DFT results

formula	space group	case	theory	theoretical energy gap [eV]
TiSnO4	Cmmm	1 + 1 superlattice	GW (G0W0 from PBE)	3.04
Ga4In2AsPSb4	#156	superlattice with a 2 + 2 repeat	DFT (PBE)	0.00